Calculated properties

Within GGA-PBEsol, matlockite-type BaFI [#129] (+1.6% uniaxial strain along [100]) is found to have a lowest optical phonon frequency at Γ (imaginary shown as negative) of 65.35 1/cm, an average high-frequency dielectric constant of 3.895 and a long-wavelength refractive index n_∞ averaged over polarisation directions of 1.974.

Ti3VWC5 [#160] was studied in GFN1-xTB (tight binding), where its lowest optical phonon frequency at Γ (imaginary shown as negative) equals 102.5 1/cm.

CuPt-ordered In0.5Ga0.5As [#160] (+3.6% biaxial strain in the (0001) plane) was studied in GGA-PBEsol, where its lowest optical phonon frequency at Γ (imaginary shown as negative) equals 48.13 1/cm.

Within GGA-PBEsol, MgCdSSe [R3m] (+2.4% uniaxial strain along [0001], other dimensions held) is found to have a lowest optical phonon frequency at Γ (imaginary shown as negative) of 48.91 1/cm.

Within r²SCAN, AgCu2Sb [#216] (at 4 GPa) is found to have a lowest optical phonon frequency at Γ (imaginary shown as negative) of 52.40 1/cm.

Within SevenNet-0+D3(BJ) (machine-learned potential), CSiO4 [#22] is found to have a lowest optical phonon frequency at Γ (imaginary shown as negative) of -141.4 1/cm.

NbWCN [#25] (-1.5% biaxial strain in the (010) plane) was studied in r²SCAN, where its lowest optical phonon frequency at Γ (imaginary shown as negative) equals 209.4 1/cm.

SnCdO2 [P4mm] (on the lattice of SnZnO2) was studied in PBE+D3(BJ), where its lowest optical phonon frequency at Γ (imaginary shown as negative) equals 109.8 1/cm.

cubic cesium zirconium iodide was studied in GGA-PBEsol, where its lowest optical phonon frequency at Γ (imaginary shown as negative) equals 12.89 1/cm, its average high-frequency dielectric constant equals 4.797, its long-wavelength refractive index n_∞ averaged over polarisation directions equals 2.190 and its Δn (n_e − n_o) equals 0.000.

Fe2PtNi9 [#65] was studied in EAM (force field), where its lowest optical phonon frequency at Γ (imaginary shown as negative) equals 69.10 1/cm.

Pb3SnS2Se2 [#47] was studied in PET-OMAD-S (machine-learned potential), where its lowest optical phonon frequency at Γ (imaginary shown as negative) equals -68.58 1/cm.

Within GGA-PBEsol, ordered Cd0.25Zn0.75O [#156] (+4.5% uniaxial strain along [0001]) is found to have a lowest optical phonon frequency at Γ (imaginary shown as negative) of 47.25 1/cm.

Zn4SeTe3 [P3m1] was studied in RPBE, where its lowest optical phonon frequency at Γ (imaginary shown as negative) equals 29.55 1/cm.

Within LDA, PbCdTe2 [#156] is found to have a lowest optical phonon frequency at Γ (imaginary shown as negative) of 14.63 1/cm.

lanthanum scandate (LaScO3) [#156] was studied in PET-OMat-S (machine-learned potential), where its lowest optical phonon frequency at Γ (imaginary shown as negative) equals 126.1 1/cm.

Within GGA-PBEsol, MgPbO2 [P4/nmm] (-1.6% uniaxial strain along [001]) is found to have a lowest optical phonon frequency at Γ (imaginary shown as negative) of -93.54 1/cm and an average high-frequency dielectric constant of 4.504.

Within GGA-PBE, WC-type tantalum arsenide is found to have a lowest optical phonon frequency at Γ (imaginary shown as negative) of 237.9 1/cm.

Within MACE-MPA-0 (machine-learned potential), BAlAs2 [#164] is found to have a lowest optical phonon frequency at Γ (imaginary shown as negative) of -198.2 1/cm.

Within r²SCAN, ordered Ge0.2Si0.8C [#82] is found to have a lowest optical phonon frequency at Γ (imaginary shown as negative) of 287.2 1/cm, an average high-frequency dielectric constant of 6.755 and a long-wavelength refractive index n_∞ averaged over polarisation directions of 2.599.

ordered CuS0.5Se0.5 [#160] was studied in GGA-PBEsol, where its lowest optical phonon frequency at Γ (imaginary shown as negative) equals 57.42 1/cm.

Within SevenNet-0 (machine-learned potential), PtPdCo2 [#12] is found to have a lowest optical phonon frequency at Γ (imaginary shown as negative) of 93.78 1/cm.

Within GGA-PBEsol, ordered Cd0.5Hg0.5S [#156] is found to have a lowest optical phonon frequency at Γ (imaginary shown as negative) of 31.48 1/cm.

La4NiOS6 [#186] was studied in GGA-PBE, where its lowest optical phonon frequency at Γ (imaginary shown as negative) equals 12.86 1/cm.

Tl2PdCl4 [#123] was studied in GGA-PBEsol, where its lowest optical phonon frequency at Γ (imaginary shown as negative) equals 34.37 1/cm.